DFT results

Compound	Symmetry	System	Method	Remark	Result
first intermediate in the aqueous cleavage of the Si-O bond of Si(OSiH3)(OH)F-OSiH3 (a cluster model of SiO2) by water	-	3 further explicit waters, in pure water, associative path; at this point: adduct	B3LYP-D4/C-PCM	-	Si-O distance (bond to the leaving group) 1.651 Å
AlN in the flat-layer P6_3/mmc-type hexagonal structure (planarity imposed), with Li on 4.17% and V on 4.17% of cation sites	-	stress-free, one quasi-random Al44Li2V2N48 cell	DFT-PBEsol	not checked against measurements	energy relative to the wurtzite phase 128.5 meV per formula unit
OH-terminated amorphous SiO₂ (4.1 OH nm⁻²)	-	reaction O-H* + Ru(cymene)(chd) → O-Ru(chd)(cymene·H)* (Ru(cymene)(chd) = (1,3-cyclohexadiene)(p-cymene)ruthenium) at a full inhibitor layer of acetic acid (bound by AcOH + OH* → C2H3O2* + H2O; 3.4 per nm²), less one molecule per cell,, 1.45 nm² cell	rev-vdW-DF2//r²SCAN+rVV10	not checked against measurements; an unconfirmed saddle; one patch of a glass that a learned potential made; the slab has a lower form	transition-state energy (relative to the separated reactants) 1.20 eV; activation barrier (from the adsorbed state) 2.04 eV; shift of the transition-state energy by the inhibitor (inhibited less uninhibited surface, each at its best site) 0.93 eV
platinum (Pt)	Fm3̄m, cubic	substitutional Ge solute on the Pt site at a coherent (111) twin boundary	PBEsol on r²SCAN geometries	not checked against measurements	segregation energy (on the site nearest the fault plane, negative if bound) -0.032 eV
clean ruthenium (0001) surface	-	reaction RuCp2 → C10H9Ru* + H* (by C-H scission; RuCp2 = bis(cyclopentadienyl)ruthenium) at a full inhibitor layer of 3-hexyne (bound by hexyne → C6H9* + ½ H2; 3.2 per nm²), less one molecule per cell,, 1.57 nm² cell	r²SCAN+rVV10	an unconfirmed saddle	reacting C-H distance at the transition state 1.59 Å; reacting H-Ru distance at the transition state 1.71 Å; reacting C-Ru distance at the transition state 3.12 Å
otherwise bare GaN(101̄0)	-	reaction CH3* + H* → CH2* + H2(g) (elimination from an adsorbed fragment; the group's H leaves with the other site's H) at two bonded surface atoms (Ga-CH3 and N-H), 1.32 nm² cell	rev-vdW-DF2//r²SCAN+rVV10	not checked against measurements; other bonds change too	reaction energy (to the separated products) 2.40 eV; reaction energy (to the adsorbed products, before desorption) 2.35 eV; desorption energy of the gaseous product 0.06 eV
bare, unpassivated (110) RuAl	-	surface Al atom (bonded to 6 Ru and 3 Al, and to C and Mo of the adsorbate; 0.1 Å below the adsorbate-free surface's top heavy atom) beside reacted Mo(CO)6 (split into C5MoO5 (on Al and Ru) and CO (on Al and Ru)), coverage 1.00 per nm²	PBEsol ΔSCF on r²SCAN+rVV10 geometries	its lab check passed, but had no case like this; other products may be lower	core-level Al 2p3/2 binding-energy shift (relative to the substrate's own line) 0.67 eV
bare Cu(111)	-	ordered monolayer of the phosphonic acid C8H19O3P (R-PO(OH)2 → RPO3* + H2, R = octyl), 4.55 molecules per nm², 1 per cell	optB88-vdW on rev-vdW-DF2 geometries	this kind of calculation missed its lab check; such changes were mostly too negative; noisy by about 0.05 eV	change in work function on coating -1.11 eV
gas-phase reaction Sb(OtBu)3 + NH3 → Sb(NH2)(OtBu)2 + tBuOH	-	-	CCSD(T)//PBE0-D3(BJ)	not checked against measurements	reaction enthalpy at 298 K 38.6 kJ/mol
isolated neutral He–Ne atom pair	-	lowest electronic state found, classical scattering by the repulsive part of the potential, by centre-of-mass energy	scalar-relativistic PBE0	the same calculation in r2SCAN missed its lab check on noble gases' repulsion below 80 eV	momentum-transfer cross section (at 100 eV) 0.799 Å²; momentum-transfer cross section (at 300 eV) 0.311 Å²; momentum-transfer cross section (at 1000 eV) 0.101 Å²; momentum-transfer cross section (at 3000 eV) 0.0279 Å²
wurtzite AlN with La on 25% of the cation sites	-	stress-free, one quasi-random Al36La12N48 cell	DFT (LDA)	not checked against measurements	lattice constant a 3.287 Å; lattice constant c 5.231 Å
amorphous InGaZnO₄ with a surface OH density of 6.9 nm⁻²	-	surface Ga atom (bonded to 4 O, and to O of the adsorbate; 2.3 Å below the adsorbate-free surface's top heavy atom) beside intact adsorbed MeOH, coverage 0.86 per nm²	HSE06 ΔSCF on r²SCAN+rVV10 geometries	its lab check passed, but had no case like this; one small patch, and a learned potential made the glass; the surface is metastable, as it has a lower form; at best metastable, as a reacted form is lower	core-level Ga 2p3/2 binding-energy shift (relative to the substrate's own line) 0.59 eV
shorted FeCAP made of (111)-oriented Pca21 Hf₀.₅Zr₀.₅O₂ and Ru(0001) electrodes	-	6 cation planes thick, ordered alloy, at -2% biaxial strain, hcp Ru strained to fit the film, abrupt single-domain model, polarization counted from cubic fluorite	LDA on r²SCAN+rVV10 geometries	not checked against measurements	out-of-plane electric field in the film (negative if it opposes the polarization) 1.4 MV/cm
the gas-phase dissociative ionization e⁻ + WSCl2 → WSCl⁺ + Cl + 2 e⁻	-	-	CCSD(T)//ωB97X-D3(BJ)	not checked against measurements; a ground state's spin is unsure	thermochemical threshold energy at 0 K 12.73 eV
α-alumina	-	pair made of substitutional Ge on the Al site and H at an interstitial site, charge +1, spin 1/2, about C1 symmetry, nucleus: Ge with 5 O at 1.82 to 2.14 Å, part of the defect and with the most spin	r²SCAN on HSE06 geometries	this charge is never the stable one	quadrupole coupling eQVzz/h of ⁷³Ge 28.7 MHz; net spin on the atom (in its Voronoi cell) 0.416 electrons
Al(CH3)2 adsorbed on Al/Sc-terminated Al3Sc(111) precovered with 16.4 Al per nm²	-	1.16 nm² cell	r²SCAN+rVV10//rev-vdW-DF2	the same calculation in rev-vdW-DF2 missed its lab check on clean surfaces; the surface itself rearranges; the layer rearranges into a lower form than its reference; an adsorbed state may be short-lived	formation energy (against Al(s), CH4(g) and H2(g)) 0.90 eV; change in adsorption energy from the clean surface (positive if weaker) 0.58 eV
β-silicon nitride	P6₃/m, hexagonal	C at an interstitial site, net spin 0 μB at charge +2 and 1 μB at charge +1	DFT-HSE06	-	transition level above valence band (+2/+1) 0.92 eV; transition level below conduction band (+2/+1) 4.85 eV
silicon (Si)	-	pair made of a substitutional Bi impurity and a substitutional S impurity, charge +1, atom: S with 3 Si at 2.30 Å, part of the defect	HSE06 ΔSCF on r²SCAN geometries	such values missed their lab check, which had only other elements; one k-point can split like atoms by about 0.3 eV; less sure, as charge may have moved towards the hole	core-level S 2p binding-energy shift (relative to S on Si's site at charge 0) 0.21 eV
the reaction CH3N* → CH3* + N* on Si/Ti-terminated C54-TiSi2(131) (axes a < b < c)	-	-	harmonic transition-state theory on r²SCAN+rVV10//rev-vdW-DF2	the same calculation in rev-vdW-DF2 missed its lab check on barriers	log10 of the forward rate constant in s⁻¹ (200 °C) -3.1; log10 of the forward rate constant in s⁻¹ (300 °C) -0.2; log10 of the forward rate constant in s⁻¹ (400 °C) 1.9; log10 of the backward rate constant in s⁻¹ (300 °C, per site at unit coverages) -3.2
the reaction CoHCl* → CoCl* + H* on Co(0001)	-	-	harmonic transition-state theory on r²SCAN+rVV10//rev-vdW-DF2	the same calculation in rev-vdW-DF2 missed its lab check on barriers	log10 of the forward rate constant in s⁻¹ (200 °C) 12.9; log10 of the forward rate constant in s⁻¹ (300 °C) 12.9; log10 of the forward rate constant in s⁻¹ (400 °C) 13.0; log10 of the backward rate constant in s⁻¹ (300 °C, per site at unit coverages) 10.5
gaseous GaCpCl2	-	name: dichloro(cyclopentadienyl)gallium	ωB97M-V without VV10//ωB97X-D3(BJ)	not checked against measurements	mean static electronic polarizability 16.4 Å³
AlMe2Cl adsorbed on hydroxylated MgO(111), with 13.1 bridging OH per nm²	-	coverage 1.09 per nm², intact	HSE06-D3//r²SCAN+rVV10	not checked against measurements	adsorption energy (against half a free [AlMe2Cl]2 molecule) -1.57 eV
HfO₂:(Al,F) in the polar Pca2₁ phase, 12.5% cation-site Al and 6.25% anion-site F	-	stress-free, one quasi-random Hf28Al4O60F4 cell	DFT-HSE06	not checked against measurements; a more distorted form of the stress-free polar phase is lower; uncertain, as one strain is very soft	Hill bulk modulus 139 GPa; Hill shear modulus 80 GPa
monoclinic hafnium oxide	P2₁/c, monoclinic	substitutional Ba on the Hf site, net spin 1 μB at charge -1 and 0 μB at charge -2	DFT-r2SCAN	one charge is never the lowest (negative U); the host also self-traps holes; from an extrapolated curve; such barriers missed their lab check, and real ones can be far lower	classical capture barrier from the configuration-coordinate curves (hole capture at charge -2) 0.01 eV
anatase TiO₂(001) with 4.7 terminal OH nm⁻², after Cl substitution of 4.7 OH nm⁻²	-	reaction OH(surface) + HCl(g) → Cl(surface) + H2O(g), 1.28 nm² cell	RPBE//r²SCAN+rVV10	not checked against measurements	mean reaction energy (from zero up to this coverage) 0.08 eV; mean reaction energy (from 3.1 per nm² up to this coverage) 0.24 eV
4H-silicon carbide	-	Cl interstitial migration, path: the lowest for long-range travel within one plane, charge -1	DFT-HSE06	a rival form or path lies close; not checked against measurements	migration volume (positive if pressure raises the barrier) 1.2 Å³; slope of the migration barrier with tensile biaxial strain in the (001) plane 4 meV/%; slope of the migration barrier with tensile strain under uniaxial stress along [100] (minimum over orientations) -15 meV/%; slope of the migration barrier with tensile strain under uniaxial stress along [100] (maximum over orientations) 34 meV/%
a Si dangling bond (backed by three N) near the interface of Si3N4 on the polar faces of GaN	-	1.0 Å into the amorphous Si3N4 from interface 2, the N face, (000-1), of GaN against Si3N4, total charge 0, reaction: Si• + HF → Si-F + H	r²SCAN + harmonic transition-state theory	one path at one site in one model; the released atom ends up bonded, not free; only H's modes are counted; no tunnelling; not checked against measurements	kinetic isotope effect on the forward rate, hydrogen over deuterium (at 125 °C) 1.1; kinetic isotope effect on the forward rate, hydrogen over deuterium (at 400 °C) 1.1
Al3Ti	I4/mmm	free-standing 0.23 nm thick (112) film, D022 structure, 1 atomic layer	DFT-r2SCAN	magnetic here, unlike the bulk, perhaps spuriously	largest atomic magnetic moment 1.67 μB; lowest atomic magnetic moment (negative if opposed to the largest) 0.02 μB; net sum of the atomic magnetic moments (per 4-atom cell) 1.77 μB
charge-compensated La/Ce co-doped polar orthorhombic Hf₀.₅Zr₀.₅O₂ (Pca2_1) with La on 12.5% and Ce on 6.25% of cation sites and vacancies on 3.12% of O sites	-	stress-free, one quasi-random Hf13Zr13La4Ce2O62 cell	DFT (LDA)	not checked against measurements; the polar phase is strongly distorted	lattice constant a 5.215 Å; lattice constant b 5.121 Å; lattice constant c 5.123 Å
amorphous In-Ga-Zn-O (In:Ga:Zn = 2:1:2)	-	O atom (bonded to 1 In and 2 Zn; to 1 In and 3 Zn without the defect; 3.87 Å from the defect) at interstitial H (charge +1; as a hydroxyl; nearest metals Ga at 2.3 Å, Zn at 2.5 Å, In at 2.5 Å, Ga at 2.6 Å and Zn at 2.9 Å)	DFT-r2SCAN	not checked against measurements; a learned potential made the glass; without the cell's charged background, about 0.2 eV higher per unit of positive charge; with the core hole its sign may differ	initial-state O 1s binding-energy shift (relative to its element's mean in the defect-free film) -0.41 eV; initial-state O 1s binding-energy shift (relative to the same atom without the defect) 0.10 eV
the D022 Al3Nb(112) / 7 atomic planes of Ta-terminated rock-salt TaN(111) / D022 Al3Nb(112) junction	-	listed from the bottom up, matched at 3:10:3 surface cells, strained by up to 1.4%, each crystal's close-packed rows turned from the last one's by 28° then 28°, the two leads aligned	r²SCAN + Landauer transport	this method missed its lab check on sharp joins of pure metals; an idealized interface; sensitive to the cell, as the crystal has few channels; a lower structure may exist	specific resistance 19.0 fΩ m²; mean electron reflection probability 65.3 %; Landauer conductance per area 0.03434 ×10¹⁵ S/m²
amorphous In-Ga-Zn-O (In:Ga:Zn = 1:3:2)	-	O atom (neighbours Zn at 1.94 Å (which has 4 O), In at 2.05 Å (6 O), Zn at 2.07 Å (6 O), Zn at 2.14 Å (5 O)), defect-free, quenched sample 2, 1 eV broadening, energy scale calibrated to ZnO's measured peak	r²SCAN with a full core hole	not checked against measurements; a learned potential made the glass	peak cross-section of the O K-edge absorption (1st of 3 peaks) 1.07 Mb; peak cross-section of the O K-edge absorption (2nd of 3 peaks) 0.78 Mb; peak cross-section of the O K-edge absorption (3rd of 3 peaks) 0.35 Mb